cyclo[CH(SiH)CHCHCHCH]* -> (Cp)* + SiH* on Si-terminated Mo$_{5}$Si$_{3}$(110) / harmonic transition-state theory on RPBE//rev-vdW-DF2 / log10 of the rate constant of the forward reaction in s⁻¹ at 200 °C 1.7 / log10 of the rate constant of the forward reaction in s⁻¹ at 300 °C 3.7 / log10 of the rate constant of the forward reaction in s⁻¹ at 400 °C 5.1 / log10(k$_{rev}$/s⁻¹) at 300 °C, per site at unit coverages 6.6
reaction Ni(Me-amd)2* → Ni(CH3NC(CH3)NCH2)(Me-amd)* + H* on Al/Ni-terminated NiAl(110) precovered with 1.8 CH3CH(CH2)CH3 per nm², 1.64 nm² cell, Me-amd: N,N'-dimethylacetamidinate / harmonic transition-state theory on rev-vdW-DF2 (remark: this method missed its lab check on clean surfaces' barriers; may be too fast, as any rise to the separated fragments isn't counted) / log10 of the rate constant of the forward reaction in s⁻¹ at 200 °C 4.2 / log10 of the rate constant of the forward reaction in s⁻¹ at 300 °C 5.6 / log10 of the rate constant of the forward reaction in s⁻¹ at 400 °C 6.7 / log10 of the reactive sticking coefficient at 300 °C, neglecting site blocking by the layer 0.0
reaction SiHCl3* → SiHCl2* + Cl* on Ni-terminated δ-Ni2Si(100) (axes b < a < c) precovered with 5.7 Cl per nm², 1.05 nm² cell / harmonic transition-state theory on r2SCAN+rVV10//rev-vdW-DF2 (remark: the same calculation in rev-vdW-DF2 missed its lab check on clean surfaces' barriers; the barrier may be too high, as the path starts above the reactants' lowest state) / log10 of the rate constant of the forward reaction in s⁻¹ at 200 °C 2.6 / log10 of the rate constant of the forward reaction in s⁻¹ at 300 °C 4.2 / log10 of the rate constant of the forward reaction in s⁻¹ at 400 °C 5.4 / log10 of the reactive sticking coefficient at 300 °C, neglecting site blocking by the layer -2.3
the reaction Hf(HI)NI3* → HfNI3* + HI* on Hf/N-terminated HfN(100) / harmonic transition-state theory on RPBE//rev-vdW-DF2 (remark: freeing the products takes more than this barrier; only an estimate, as no saddle converged; a reactant or product has no intact minimum) / log10 of the rate constant of the forward reaction in s⁻¹ at 200 °C 11.8 / log10 of the rate constant of the forward reaction in s⁻¹ at 300 °C 12.0 / log10 of the rate constant of the forward reaction in s⁻¹ at 400 °C 12.1
surface step NH$_{2}$* + O* → NH* + OH* on the Al/Cu-terminated (001) surface of η2-CuAl, indexed with b < c < a / harmonic transition-state theory on optB88-vdW//rev-vdW-DF2 (remark: the same calculation in rev-vdW-DF2 missed its lab check on barriers) / log10 of the forward reaction rate per site in s⁻¹ at unit coverages and 200 °C 1.5 / log10 of the forward reaction rate per site in s⁻¹ at unit coverages and 300 °C 3.5 / log10 of the forward reaction rate per site in s⁻¹ at unit coverages and 400 °C 4.9 / log10(k$_{rev}$/s⁻¹) at 300 °C, per site at unit coverages 9.4
reaction Ru(tmm)(CO)3* + O* → Ru(CO)3* + CH2C(CH2)CH2O* on Ru(10-11), tmm: trimethylenemethane / harmonic transition-state theory on optB88-vdW//rev-vdW-DF2 (remark: the same calculation in rev-vdW-DF2 missed its lab check on barriers; only an estimate, as no saddle converged) / log10 of the forward reaction rate per site in s⁻¹ at unit coverages and 200 °C -4.2 / log10 of the forward reaction rate per site in s⁻¹ at unit coverages and 300 °C -1.2 / log10 of the forward reaction rate per site in s⁻¹ at unit coverages and 400 °C 0.9
reaction Rh(C2H4)2(acac)* → Rh(C2H4)(acac)* + C2H4* on Rh(111) precovered with 5.7 NH per nm², 1.57 nm² cell, acac: acetylacetonate / harmonic transition-state theory on r2SCAN+rVV10//rev-vdW-DF2 (remark: the same calculation in rev-vdW-DF2 missed its lab check on clean surfaces' barriers; the barrier may be far too high, as the path may not begin at the reactant's lowest pose; DFT didn't follow the whole path; the slab's lower magnetic state isn't used; may be too fast, as any rise to the separated fragments isn't counted) / log10 of the rate constant of the forward reaction in s⁻¹ at 200 °C 4.1 / log10 of the rate constant of the forward reaction in s⁻¹ at 300 °C 5.6 / log10 of the rate constant of the forward reaction in s⁻¹ at 400 °C 6.6
Mo((CH$_{3}$)$_{3}$CN)2Cl$_{2}$* -> Mo(CH$_{3}$C(CH$_{2}$)(CH$_{3}$)N)((CH$_{3}$)$_{3}$CN)Cl$_{2}$* + H* on Mo(110) with 6.8×10¹⁴ Cl cm⁻² preadsorbed, 1.75 nm² cell / harmonic transition-state theory on r2SCAN+rVV10//rev-vdW-DF2 (remark: the same calculation in rev-vdW-DF2 missed its lab check on clean surfaces' barriers; a ligand has nearly left the adsorbed molecule; may be too fast, as any rise to the separated fragments isn't counted) / log10 of the rate constant of the forward reaction in s⁻¹ at 200 °C 4.7 / log10 of the rate constant of the forward reaction in s⁻¹ at 300 °C 6.0 / log10 of the rate constant of the forward reaction in s⁻¹ at 400 °C 7.0
the reaction Al(CH3)3Cl* + ZrCpCl2* → Zr(CH3)CpCl2* + Al(CH3)2Cl* on Al-terminated D023-ZrAl3(110) / harmonic transition-state theory on rev-vdW-DF2 (remark: this method missed its lab check on barriers) / log10 of the forward reaction rate per site in s⁻¹ at unit coverages and 200 °C 0.8 / log10 of the forward reaction rate per site in s⁻¹ at unit coverages and 300 °C 2.7 / log10 of the forward reaction rate per site in s⁻¹ at unit coverages and 400 °C 4.1 / log10(k$_{rev}$/s⁻¹) at 300 °C, per site at unit coverages 2.4
RuCl2(CO)3* + H* → RuCl(CO)3* + HCl* on Al-terminated RuAl(100) with a H precoverage of 13.0 per nm², simulation cell of 1.07 nm² in the surface plane / harmonic transition-state theory on RPBE//rev-vdW-DF2 (remark: the layer rearranges into a higher form than its reference, and a lower one may exist; it may split as it lands; only an estimate, as no saddle converged; may be too fast, as any rise to the separated fragments isn't counted) / log10 of the forward reaction rate per site in s⁻¹ at unit coverages and 200 °C -10.3 / log10 of the forward reaction rate per site in s⁻¹ at unit coverages and 300 °C -6.1 / log10 of the forward reaction rate per site in s⁻¹ at unit coverages and 400 °C -3.2
reaction TiCpCl3* → TiCl3* + (Cp)* on Si-terminated C54-TiSi2(111) precovered with 13.9 H per nm², 1.36 nm² cell / harmonic transition-state theory on r2SCAN+rVV10//rev-vdW-DF2 (remark: the same calculation in rev-vdW-DF2 missed its lab check on clean surfaces' barriers; the surface itself rearranges; may include a further rebuilding of the surface; the path may rise further; a lower path may have been missed; only an estimate, as no saddle converged; may be too fast, as any rise to the separated fragments isn't counted) / log10 of the rate constant of the forward reaction in s⁻¹ at 200 °C -9.9 / log10 of the rate constant of the forward reaction in s⁻¹ at 300 °C -6.2 / log10 of the rate constant of the forward reaction in s⁻¹ at 400 °C -3.5 / log10 of the reactive sticking coefficient at 300 °C, neglecting site blocking by the layer -18.6
reaction Mo(C$_{6}$H$_{6}$)$_{2}$* → Mo(C$_{6}$H$_{6}$)* + C$_{6}$H$_{6}$* on Si-terminated tetragonal MoSi$_{2}$(112) precovered with 4.8 CH$_{3}$ per nm², 1.65 nm² cell / harmonic transition-state theory on r2SCAN+rVV10//rev-vdW-DF2 (remark: the same calculation in rev-vdW-DF2 missed its lab check on clean surfaces' barriers; the barrier may be too high, as the path starts above the reactants' lowest state; the layer rearranges into a higher form than its reference, and a lower one may exist; the path may rise further; only an estimate, as no saddle converged; may be too fast, as any rise to the separated fragments isn't counted) / log10 of the rate constant of the forward reaction in s⁻¹ at 200 °C 1.7 / log10 of the rate constant of the forward reaction in s⁻¹ at 300 °C 3.4 / log10 of the rate constant of the forward reaction in s⁻¹ at 400 °C 4.6 / log10 of the reactive sticking coefficient at 300 °C, neglecting site blocking by the layer -8.2
SiI$_{2}$N(C(CH$_{3}$)(NCH(CH$_{3}$)$_{2}$))(CH(CH$_{3}$)$_{2}$)* → iPr-amd* + SiI$_{2}$* on the Co/Si-terminated CoSi$_{2}$(110) surface, iPr-amd: N,N'-diisopropylacetamidinate / harmonic transition-state theory on optB88-vdW//rev-vdW-DF2 (remark: the same calculation in rev-vdW-DF2 missed its lab check on barriers; further bonds break past the saddle) / log10 of the rate constant of the forward reaction in s⁻¹ at 200 °C 4.5 / log10 of the rate constant of the forward reaction in s⁻¹ at 300 °C 5.9 / log10 of the rate constant of the forward reaction in s⁻¹ at 400 °C 6.8
Ir(100): Ir(C$_{2}$H$_{4}$)$_{2}$(acac)* -> Ir(C$_{2}$H$_{4}$)$_{2}$* + acac*, acac: acetylacetonate / harmonic transition-state theory on optB88-vdW//rev-vdW-DF2 (remark: the same calculation in rev-vdW-DF2 missed its lab check on barriers; it probably has a faster way to split; DFT didn't follow the whole path) / log10 of the rate constant of the forward reaction in s⁻¹ at 200 °C 10.9 / log10 of the rate constant of the forward reaction in s⁻¹ at 300 °C 11.3 / log10 of the rate constant of the forward reaction in s⁻¹ at 400 °C 11.7 / base-10 logarithm of the reactive sticking coefficient at 300 °C 0.0
the reaction Co(CO)3(NO)* → Co(CO)3* + NO* on Al/Co-terminated CoAl(110) precovered with 4.4 H per nm², 0.91 nm² cell / harmonic transition-state theory on rev-vdW-DF2 (remark: this method missed its lab check on clean surfaces' barriers; the program warned about an electronic state; may be too fast, as any rise to the separated fragments isn't counted) / log10 of the rate constant of the forward reaction in s⁻¹ at 200 °C 5.9 / log10 of the rate constant of the forward reaction in s⁻¹ at 300 °C 7.2 / log10 of the rate constant of the forward reaction in s⁻¹ at 400 °C 8.1 / log10 of the reactive sticking coefficient at 300 °C, neglecting site blocking by the layer 0.0
the reaction Ni(iPr-amd)2* → Ni(iPr-amd)* + iPr-amd* on Ni/Si-terminated NiSi(010) (axes b < a < c), iPr-amd: N,N'-diisopropylacetamidinate / harmonic transition-state theory on r2SCAN+rVV10//rev-vdW-DF2 (remark: the same calculation in rev-vdW-DF2 missed its lab check on barriers; the surface itself rearranges) / log10 of the rate constant of the forward reaction in s⁻¹ at 200 °C 8.5 / log10 of the rate constant of the forward reaction in s⁻¹ at 300 °C 9.0 / log10 of the rate constant of the forward reaction in s⁻¹ at 400 °C 9.4
Ta(CH$_{3}$OH)(CH$_{3}$O)$_{4}$N* decomposition to Ta(CH$_{3}$O)$_{4}$N* and CH$_{3}$OH* over the N-terminated (10-11) facet of epsilon-TaN / harmonic transition-state theory on RPBE//rev-vdW-DF2 (remark: the barrier may be far too high, as the path may not begin at the reactant's lowest pose) / log10 of the rate constant of the forward reaction in s⁻¹ at 200 °C 13.0 / log10 of the rate constant of the forward reaction in s⁻¹ at 300 °C 13.1 / log10 of the rate constant of the forward reaction in s⁻¹ at 400 °C 13.1 / log10(k$_{rev}$/s⁻¹) at 300 °C, per site at unit coverages -1.2
reaction Cu(acac)2* → Cu(acac)* + acac* on Al/Cu-terminated θ-CuAl2(101), acac: acetylacetonate / harmonic transition-state theory on rev-vdW-DF2 (remark: this method missed its lab check on barriers; it probably has a faster way to split; no saddle was found on the path; further bonds break past the saddle) / log10 of the rate constant of the forward reaction in s⁻¹ at 200 °C 13.0 / log10 of the rate constant of the forward reaction in s⁻¹ at 300 °C 13.1 / log10 of the rate constant of the forward reaction in s⁻¹ at 400 °C 13.1 / log10(k$_{rev}$/s⁻¹) at 300 °C, per site at unit coverages 9.3 / base-10 logarithm of the reactive sticking coefficient at 300 °C 0.0
the reaction SiH3Cl* → SiH3* + Cl* on Co/Si-terminated CoSi(100) precovered with 3.4 CH2CHCH2 per nm², 1.17 nm² cell / harmonic transition-state theory on optB88-vdW//rev-vdW-DF2 (remark: the same calculation in rev-vdW-DF2 missed its lab check on clean surfaces' barriers; the layer rearranges into a higher form than its reference, and a lower one may exist; it may split as it lands) / log10 of the rate constant of the forward reaction in s⁻¹ at 200 °C 5.1 / log10 of the rate constant of the forward reaction in s⁻¹ at 300 °C 6.4 / log10 of the rate constant of the forward reaction in s⁻¹ at 400 °C 7.3
reaction Al(CH3CH(CH2)CH3)3Cl* + Ni(tmeda)Cl* → Ni(CH3CH(CH2)CH3)(tmeda)Cl* + Al(CH3CH(CH2)CH3)2Cl* on Al-terminated Ni2Al3(10-11), tmeda: tetramethylethylenediamine / harmonic transition-state theory on rev-vdW-DF2 (remark: this method missed its lab check on barriers; only an estimate, as no saddle converged; further bonds break past the saddle) / log10 of the forward reaction rate per site in s⁻¹ at unit coverages and 200 °C -14.3 / log10 of the forward reaction rate per site in s⁻¹ at unit coverages and 300 °C -9.2 / log10 of the forward reaction rate per site in s⁻¹ at unit coverages and 400 °C -5.7 / log10(k$_{rev}$/s⁻¹) at 300 °C, per site at unit coverages 13.1
SiHCl$_{3}$(ads) → SiCl$_{3}$(ads) + H(ads) on NbSi$_{2}$(10-12) (Si termination, F precoverage 16.3 nm⁻²), 1.53 nm² cell / harmonic transition-state theory on r2SCAN+rVV10//rev-vdW-DF2 (remark: the same calculation in rev-vdW-DF2 missed its lab check on clean surfaces' barriers; the surface itself rearranges; the layer has a lower arrangement that the search missed; the barrier may be too high, as the path starts above the reactants' lowest state; the layer rearranges into a higher form than its reference, and a lower one may exist; may include a further rebuilding of the surface; may be too fast, as any rise to the separated fragments isn't counted) / log10 of the rate constant of the forward reaction in s⁻¹ at 200 °C -24.7 / log10 of the rate constant of the forward reaction in s⁻¹ at 300 °C -18.3 / log10 of the rate constant of the forward reaction in s⁻¹ at 400 °C -13.9
dissociation of adsorbed CH$_{3}$CHCH$_{2}$ into adsorbed CH$_{2}$CHCH$_{2}$ and adsorbed H on the Si-terminated (011) surface of PtSi (b < a < c setting) precovered with 12.7 Pt per nm², 1.58 nm² cell / harmonic transition-state theory on optB88-vdW//rev-vdW-DF2 (remark: the same calculation in rev-vdW-DF2 missed its lab check on clean surfaces' barriers; the surface itself rearranges; the layer rearranges into a lower form than its reference; the layer has a lower arrangement that the search missed; counts from the reactant's rearranged layer; the layer is metastable) / log10 of the rate constant of the forward reaction in s⁻¹ at 200 °C 5.6 / log10 of the rate constant of the forward reaction in s⁻¹ at 300 °C 6.8 / log10 of the rate constant of the forward reaction in s⁻¹ at 400 °C 7.7
surface step SiI$_{2}$OC(CH$_{3}$)(CHC(CH$_{3}$)(O))* → acac* + SiI$_{2}$* on the Sc/Si-terminated ScSi(010) surface (axes c < a < b), acac: acetylacetonate / harmonic transition-state theory on RPBE//rev-vdW-DF2 (remark: only an estimate, as no saddle converged; a reactant or product has no intact minimum; further bonds break past the saddle) / log10 of the rate constant of the forward reaction in s⁻¹ at 200 °C 9.8 / log10 of the rate constant of the forward reaction in s⁻¹ at 300 °C 10.3 / log10 of the rate constant of the forward reaction in s⁻¹ at 400 °C 10.6